Simulation summary

At the LAK + Boltzmann transport with a constant relaxation time level, HgPdLa (P6̄2m, No. 189) (r2SCAN structure) (remark: the same calculation in r2SCAN missed its lab check on Hall coefficients for a constant mean free path) shows an ordinary weak-field Hall coefficient at 295 K (negative if electron-like) (field along a) of -3.07 ×10⁻¹⁰ m³/C, an ordinary weak-field Hall coefficient at 295 K (negative if electron-like) (field along c) of 0.312 ×10⁻¹⁰ m³/C and an ordinary weak-field Hall coefficient at 295 K (negative if electron-like) (averaged over directions) of -1.95 ×10⁻¹⁰ m³/C.
At the r²SCAN level, a Ga atom (bonded to 4 O; 3.63 Å from the defect) at interstitial H (charge -1; as H on metal; nearest metals Zn at 1.7 Å, Ga at 1.7 Å, Zn at 2.7 Å, Ga at 3.2 Å and Ga at 3.2 Å) in a-InGaZnO₄ (remark: not checked against measurements; a learned potential made the glass; usually not the lowest form at this charge; without the cell's charged background, about 0.2 eV higher per unit of positive charge; with the core hole its sign may differ) shows an initial-state Ga 1s binding-energy shift (relative to its element's mean in the defect-free film) of 0.32 eV and an initial-state Ga 1s binding-energy shift (relative to the same atom without the defect) of 0.04 eV.
At the HSE06-D3//r²SCAN+rVV10 level, AlMe3 adsorbed on amorphous Al2O3 with 7.2 F per nm² (coverage 0.90 per nm², intact) (remark: not checked against measurements; partly dissociated, with a bond stretched by over 18%; one small patch, and a learned potential made the glass; the surface is metastable, as it has a lower form; at best metastable, as a reacted form is lower in r2SCAN+rVV10; a bond of the surface opens) shows an adsorption energy (against half a free Al2Me6 molecule) of -0.95 eV.
At the B3LYP-D4/C-PCM level, the fifth transition state in the aqueous cleavage of the Si-N bond of Si(NH2)2F-N(SiH3)2 (a cluster model of silicon nitride) by acid hydrolysis with H3O⁺ (3 further explicit waters, etchant at 1 mol/L, associative path; at this point: 3 H transfers) shows a Si-N distance (bond to the leaving group) of 1.889 Å and a magnitude of the imaginary frequency of 392 cm-1.